Calculations on V4AlZn5 (space group P1) with PET-OMat-S (machine-learned potential) (remark: doubtful: the cells may differ in a second way, such as a distortion that only some of them made, so their differences needn't come from the stated change) yield a largest normal-mode wavenumber at the simulation cell's Brillouin-zone center of 308.0 cm⁻¹.